First-principles data

tetragonal CaMgCl4 (I4_1/a)
functional: hybrid DFT (HSE06)
calculated smallest direct band-gap energy E_g,dir: 6.76 eV

trigonal Sc2Ga4O9 (P-3c1)
functional: hybrid DFT (HSE06)
calculated smallest direct band-gap energy E_g,dir: 4.54 eV
calculated fundamental gap including spin–orbit effects: 4.54 eV
ρ: 5.36 g/cc
energy relative to competing phases: 49 meV per atom

monoclinic MgMn5O6 (P2_1)
functional: r2SCANh
volume per atom: 12.8 A^3/atom

triclinic V48Ga15BC15O (P1)
functional: DFT (r2SCAN)
volume per atom: 11.8 A^3/atom

monoclinic TlCu7Pd24S14 (Cm)
functional: DFT (r2SCAN)
net magnetization: 0.00 μ_B/atom

rhombohedral YSiO (R-3m), (10-14) facet
functional: DFT (r2SCAN)
remark: on (10−14), N next to Y, H to O and Y
DFT-r2SCAN reaction barrier for NH3 dissociation from the adsorbed molecular precursor: 0.97 eV
TS energy for NH3 bond scission calculated with the r2SCAN meta-GGA: -0.01 eV

NbGe2 (P6222)
functional: DFT (PBEsol)
shear modulus G: 117 GPa
modulus of elasticity in tension: 282 GPa

orthorhombic Fe2Co3NiGaSi (Pmn2_1)
functional: DFT (r2SCAN)
largest atomic magnetic moment: 3.10 μB
saturation magnetic polarisation J_s: 1.46 T
spin polarization ratio at the Fermi energy (absolute value): 40 %
energetic preference for ferromagnetism over the lowest-lying alternative ordering: 19 meV per magnetic atom